First-principles data

Formula  Symmetry  Case  Method  Remark  ν_res, lowest resonant scattering frequency of phonons, sharp or broad, from phase shifts [THz]
alpha-Ga₂O₃  -  Liᵢ defect, charge +1  PBEsol (partly with r2SCAN force constants) + T-matrix  not checked against measurements; the defect's scattering is probably a little low; a charged defect's resonance can depend on the cell's size  8.0
alpha-Al₂O₃  R-3c, rhombohedral  Cᵢ defect, charge -2  PBEsol (partly with r2SCAN force constants) + T-matrix  not checked against measurements; the defect's scattering is probably a little low; a charged defect's resonance can depend on the cell's size  3.6